DFT-LDA predicts that PbCuY (P6_3/mmc) has an average DOS within approximately ±0.2 eV of the Fermi level of 0.336 states/eV per atom.
optPBE-vdW gives IrRu2Ti3 (I4/mmm) a calculated energy gap of 0.00 eV.
DFT-LDA predicts that C4H10F4SnS2 (P21/c) has an effective mass of electrons of 2.63 mₑ.
vdW-DF-C09 predicts that AlIr2Nb (Fm-3m) has a calculated energy gap of 0.00 eV.
PBEsol+DMFT gives Zn5RuSc (P4/mmm) a largest lasting magnetic moment of any d shell in the paramagnetic regime of 0.109 μB, a maximum short-time (τ = 0) d-shell moment of 1.302 μB and a quasiparticle mass enhancement 1/Z of 1.058.
r2SCAN meta-GGA gives Al3Fe2RhTa3 (P-62m) a Hill-averaged shear modulus G_H of 85.35 GPa, a polycrystalline Young's modulus (Hill) of 225.3 GPa, an elastic constant C11 of 312.6 GPa, an elastic constant C12 of 154.6 GPa, an elastic constant C13 of 173.0 GPa and an elastic constant C33 of 252.9 GPa.
r2SCAN meta-GGA predicts that WUN4 (P4/mmm) (ε_biax = +1% in the (001) plane) has a volume of 11.1 A^3/atom.
r2SCAN meta-GGA gives Ba4Ni (Fdd2) (+2% biaxial strain in the (001) plane) (remark: doubtful) an average nearest-neighbour interatomic distance of 3.065 Å and a smallest first-neighbour distance of nickel of 3.001 Å.
mBEEF predicts that MnFe3Te4 (P-42m) has an average DOS within approximately ±0.2 eV of the Fermi level of 0.527 states/eV per atom, a spin polarization near the Fermi level of -13.90 % and a maximum atom-resolved spin moment of 3.673 μB.
DFT-LDA gives Sn2Co2Ca (I4/mmm) an average DOS within approximately ±0.2 eV of the Fermi level of 0.662 states/eV per atom.
r2SCAN meta-GGA gives NbTaLi2O6 (R3) a heat of formation of -2.87 eV per atom.
TPSS predicts that AuPd (Pm-3m) has an average DOS within approximately ±0.2 eV of the Fermi level of 0.756 states/eV per atom and a Fermi velocity averaged over the Fermi surface of 4.305 10⁵ m/s.
DFT (PBEsol) gives Ba2FeF6 (I4/mmm) (spins alternating (001) planes) a volume of 15.1 A^3/atom.
evGW@r2SCAN predicts that Zn4PbMgTe6 (P3m1) has a calculated E_g (direct) of 2.108 eV.
rVV10 predicts that C6H23N3NiO7Se (P-1) has a lowest zone-centre optic mode frequency (negative when imaginary) of 31.92 cm^-1.
r2SCAN meta-GGA gives Ag4Pd4Mg (I4/mmm) (ε_biax = -1.5% in the (110) plane) a length of lattice vector a of 8.431 Å, a c of 4.030 Å, a D_calc of 10.23 g cm⁻³, an average nearest-neighbour interatomic distance of 2.802 Å, a smallest first-neighbour distance of silver of 2.797 Å and a distance from Ag to its farthest first-shell neighbor of 2.862 Å.